First-principles data

We ran GFN1-xTB (tight binding) on trigonal Ge5Si2C (No. 156) (+1% (0001) biaxial strain) and found that its volume is 21 Å³ per atom.

When zincblende aluminum phosphide (No. 216) (under uniaxial strain of +1.5% in the [001] direction) is calculated with MACE-MPA-0+D3(BJ) (machine-learned potential), the volume is 20 Å³ per atom.

When monoclinic SnMg4SiO8 (No. 10) is calculated with MACE-MPA-0 (machine-learned potential), the energy of formation is -2.6 eV per atom.

When trigonal B2NSb (No. 156) is calculated with DFT-LDA, the volume is 13 Å³ per atom.

We ran r2SCAN meta-GGA on ZrNb2N3 (Immm) and found that its lattice constant a is 3.152 Å, its lattice constant b is 4.440 Å, its lattice constant c is 9.626 Å, its density is 7.866 g/cm³, its mean distance to the nearest neighbour is 2.205 Å and its shortest distance from Zr to its first shell of neighbours is 2.208 Å.

We ran PET-OMat-S (machine-learned potential) on Sc3InN4 (Cmmm) (-2.4% biaxial strain in the (001) plane) and found that its energy relative to the unstrained cell is 18.15 meV/atom and its mean in-plane stress, positive in tension is -10.55 GPa.

When hexagonal Al2PtMn6 (No. 189) (at p = 5 GPa) is calculated with DFT (PBEsol) (remark: doubtful), the density of states within about 0.2 eV of the Fermi level is 1.151 states/eV per atom.

When monoclinic NiTi3Si4 (No. 6) (under uniaxial strain of +0.5% in the [010] direction) is calculated with r2SCAN meta-GGA, the volume is 14 Å³ per atom.

We ran DFT (PBEsol) on trigonal tin nitride (No. 159) and found that its shear modulus (Hill average) is 43.98 GPa, its Young's modulus (Hill average) is 117.4 GPa, its elastic constant C11 is 179.1 GPa, its elastic constant C12 is 90.74 GPa and its elastic constant C13 is 84.91 GPa. When Sn3N4 (γ, spinel, Fd-3m) is measured, the shear modulus is 64 GPa (nanoindentation).

When Ba4Bi3 (I-43d) (on the lattice of Sr4Bi3) is calculated with DFT-LDA (remark: doubtful: the average over energy may be far from the value at the Fermi level itself, and can even change the other way), the density of states within about 0.4 eV of the Fermi level is 0.561 states/eV per atom.

We ran DFT (PBEsol) on cubic Zn2Pt (No. 225) and found that its energy of formation is -0.3 eV per atom.

When rhombohedral Ti2AlCuO6 (No. 146) (under uniaxial strain of -3% in the [1-100] direction) is calculated with rigid-ion Morse (force field), the energy relative to the unstrained cell is 7.654 meV/atom and the uniaxial stress, positive in tension is -8.904 GPa.

We ran DFT (PBEsol) on trigonal lanthanum scandate (No. 156) and found that its energy of formation is -3.4 eV per atom.

We ran DFT (PBE) on tetragonal SnTiBa2O6 (No. 123) (-3% (110) biaxial strain) and found that its calculated smallest direct gap is 2.004 eV.

We ran PET-OMat-S (machine-learned potential) on trigonal Al2NP (No. 156) (remark: doubtful: it includes the strain energy of another functional's geometry) and found that its energy of formation is -0.5 eV per atom.

We ran PET-OMat-S (machine-learned potential) on IrNi7Si4 (P-3m1) and found that its energy of formation is -0.5 eV per atom.

We ran DFT (PBE) on Rb4PtPd (R-3m) (on the lattice of K4PtPd) and found that its calculated smallest direct gap is 0.933 eV.

We ran TPSS on hexagonal AlHf6SiC4 (No. 187) (in the Ti6AlSiC4 lattice) and found that its density of states within about 0.4 eV of the Fermi level is 0.259 states/eV per atom.

When rhombohedral InBP2 (No. 160) (-2.4% (0001) biaxial strain) is calculated with DFT (PBE), the strain normal to the (0001) plane is 1.217 %.

When orthorhombic Al3PAs2 (No. 44) (under uniaxial strain of -1% in the [010] direction) is calculated with DFT (PBEsol) (remark: without LO-TO splitting), the top optical phonon is 421 cm⁻¹.

When tetragonal barium orthotitanate (No. 139) is calculated with PET-MAD-S 1.6 (machine-learned potential), the shear modulus (Hill average) is 62.09 GPa, the Young's modulus (Hill average) is 157.0 GPa, the elastic constant C11 is 211.2 GPa, the elastic constant C12 is 73.55 GPa, the elastic constant C13 is 63.93 GPa and the elastic constant C33 is 179.1 GPa.

We ran MACE-MPA-0 (machine-learned potential) on orthorhombic IrNi (No. 74) and found that its transverse speed of sound in a polycrystal is 2.829 km/s and its elastic Debye temperature is 400.7 K.

We ran revPBE+D3(BJ) on monoclinic AlGaN2 (No. 6) (-1.2% (010) biaxial strain) and found that its calculated band gap is 3.1 eV.

We ran MACE-MPA-0 (machine-learned potential) on monoclinic Sn3Ni4Si (No. 6) (+1.5% (010) biaxial strain) and found that its volume is 16 Å³ per atom.